First-principles data

PBEsol predicts that Cu2OS (space group P21/m) has a mean distance from the Cu site to its 8 nearest neighbours of 2.423 Å.